DFT results

Formula & Symmetry & Theory & Remark & Result \\
\hline
Ta-Mo compound Ta3Mo5 & P4/mmm & HSE06 & without LO-TO splitting & highest-frequency Γ mode without LO–TO splitting 286 1/cm \\
Ca4K2RbCsAs4 & I4mm & PBEsol & - & volume per atom 33.9 Å³/atom \\